| Formula | Case | Functional | Remark | Zn 1s binding energy shift in the initial-state approximation, relative to the Zn mean in the pristine film [eV] | Initial-state ΔBE(Zn 1s) vs. the same atom without the defect [eV] |
|---|---|---|---|---|---|
| reduced-density amorphous InGaZnO4 (ρ = 5.53 g cm⁻³) | Zn atom (bonded to 5 O; 3.88 Å from the defect) at an O vacancy (charge +2; the missing O was bonded to 2 In, 1 Ga and 1 Zn; nearest metals Ga at 2.2 Å, In at 2.3 Å, In at 2.6 Å, Zn at 3.7 Å and Zn at 3.7 Å) | DFT (r2SCAN) | not checked against measurements; a learned potential made the glass; includes a lasting rearrangement of the glass; without the cell's charged background, about 0.2 eV higher per unit of positive charge; with the core hole its sign may differ | -0.27 | 0.19 |